Simulation summary

At the LAK on r²SCAN geometries level, an O atom (neighbours Ga at 1.85 Å (which has 4 O), Ga at 1.85 Å (3 O), In at 2.25 Å (6 O), In at 2.47 Å (6 O); 2.79 Å from the defect) at an O vacancy holding two H (charge 0; as two H on metals; the missing O was bonded to 2 Ga and 1 Zn; nearest metals Ga at 1.9 Å, Zn at 2.1 Å, Ga at 2.2 Å, In at 3.4 Å and Ga at 3.7 Å) in low-density a-InGaZnO₄ (ρ = 5.24 g/cm³) (remark: such values missed their lab check; a learned potential made the glass) shows a nuclear quadrupole coupling constant C_Q of ¹⁷O of -1.66 MHz and an asymmetry η_Q of the quadrupole coupling tensor of 0.34.
According to DFT-r2SCAN, an O atom (bonded to 2 In and 2 Zn; 2.82 Å from the defect) at an O vacancy (charge +2; the missing O was bonded to 2 In and 2 Zn; nearest metals Zn at 1.8 Å, Zn at 2.4 Å, In at 2.6 Å, Zn at 2.6 Å and In at 2.7 Å) in indium zinc oxide (amorphous, 1 In per 3 Zn) (remark: such values missed their lab check; a learned potential made the glass) has a nuclear quadrupole coupling constant C_Q of ¹⁷O of 5.05 MHz and an asymmetry η_Q of the quadrupole coupling tensor of 0.16.
At the DFT-r2SCAN level, an O atom (bonded to 4 In at 2.08 to 2.59 Å) in amorphous In2O3 (defect-free, quenched sample 3) (remark: such values missed their lab check; a learned potential made the glass) shows a nuclear quadrupole coupling constant C_Q of ¹⁷O of -3.22 MHz and an asymmetry η_Q of the quadrupole coupling tensor of 0.72.
According to HSE06 on r²SCAN geometries, an O atom (bonded to 4 In; 3.58 Å from the defect) at an O vacancy (charge +2; the missing O was bonded to 1 In and 2 Ga; nearest metals In at 2.1 Å, Ga at 2.6 Å, Ga at 2.7 Å, Zn at 3.2 Å and In at 3.3 Å) in a-In–Ga–Zn–O with cation ratio In:Ga:Zn = 2:1:1 (remark: such values missed their lab check; a learned potential made the glass) has a nuclear quadrupole coupling constant C_Q of ¹⁷O of -2.53 MHz.
According to DFT-r2SCAN, an O atom (bonded to 2 In and 1 Zn; to 2 In and 2 Zn without the defect; 2.84 Å from the defect) at interstitial H (charge -1; as H on metal; nearest metals Zn at 1.7 Å, Zn at 1.8 Å, Zn at 2.7 Å, Zn at 3.1 Å and Zn at 3.2 Å) in a-In–Ga–Zn–O with cation ratio In:Ga:Zn = 5:1:6 (remark: such values missed their lab check; a learned potential made the glass; usually not the lowest form at this charge; the sign means little, as η is near 1) has a nuclear quadrupole coupling constant C_Q of ¹⁷O of 3.69 MHz and an asymmetry η_Q of the quadrupole coupling tensor of 0.96.